Calculated properties

AgBiRb2 in Cmcm was studied in r2SCAN+rVV10, where its electron density of states mass equals 0.20 m_e, its effective density of conduction states at 300 K equals 2.3e+18 per cm³, its distance to the next conduction band equals 0.26 eV, its hole mass equals 2.6 m_e, its hole density of states mass equals 7.5 m_e and its effective density of valence states at 300 K equals 5.1e+20 per cm³.